compound	symmetry	case	method	remark	result
Pd2Al3	P-3m1	D5_13-type	r2SCAN	-	net Bader charge of Al on the site with 5 Pd and 6 Al nearest neighbors 1.71 e; net Bader charge of Al on the site with 6 Pd and 6 Al nearest neighbors 1.80 e
the aqueous conversion of [Co(C7H6N2)(OH)(H2O)3]⁺ (trigonal bipyramidal, quartet, ligand bound by 1 ring N, protonated at ring N) to [Co(C7H6N2)(OH)(H2O)2]⁺ (tetrahedral, quartet, ligand bound by 1 ring N, protonated at ring N)	-	balanced by liquid water; ligand, in any protonation state: benzimidazole	r2SCAN-D4/SMD//B3LYP-D4 with no outer waters	not checked against measurements	standard Gibbs energy change at 25 °C 5.3 kJ/mol